{"formula": "Au6Ag5Sb", "sg": "Immm, orthorhombic", "xc": "DFT (r2SCAN)", "interband ε_2 at 3 eV": 8.2, "interband ε_2 at 5 eV": 4.5}
{"formula": "ordered Hf0.125Zr0.625Ti0.25", "sg": "Immm, orthorhombic", "xc": "DFT (r2SCAN)", "interband ε_2 at 3 eV": 16, "interband ε_2 at 5 eV": 7.2}
{"formula": "SnZr6N", "sg": "R-3, rhombohedral", "xc": "DFT (r2SCAN)", "interband ε_2 at 0.5 eV": 62, "interband ε_2 at 0.75 eV": 50, "interband ε_2 at 1 eV": 33, "interband ε_2 at 1.25 eV": 27, "interband ε_2 at 1.5 eV": 28, "interband ε_2 at 2 eV": 22}
{"formula": "TaRu2Ge", "sg": "I4/mmm, tetragonal", "xc": "DFT (r2SCAN)", "interband ε_2 at 3 eV": 35, "interband ε_2 at 5 eV": 16}